DFT results

compound, space group, method, result
Ba₂PtGa, R3m, r2SCAN+rVV10, n(Ba 5p) per atom summed over filled states 6.0; DOS-weighted average of E − E_F over occupied Ba 5p states -14.11 eV; n(Pt 5d) per atom summed over filled states 9.2; DOS-weighted average of E − E_F over occupied Pt 5d states -3.18 eV; n(Ga 4s) per atom summed over filled states 1.6; DOS-weighted average of E − E_F over occupied Ga 4s states -6.19 eV
RbCu₂BrCl₂, P2₁/m, r2SCAN+rVV10, n(Cl 3p) per atom summed over filled states 5.7; centre of gravity of the occupied Cl 3p states with respect to the top of the valence band -3.61 eV
Ti₂Cu₂In, P4/mbm, DFT-r2SCAN, n(In 5p) per atom summed over filled states 2.7; DOS-weighted average of E − E_F over occupied In 5p states -3.19 eV
ZrS₂Cl₂, C2/m, r2SCAN+rVV10, n(Zr 4d) per atom summed over filled states 2.6; n(S 3p) per atom summed over filled states 4.2; centre of gravity of the occupied S 3p states with respect to the top of the valence band -3.13 eV; n(Cl 3p) per atom summed over filled states 5.4; centre of gravity of the occupied Cl 3p states with respect to the top of the valence band -3.23 eV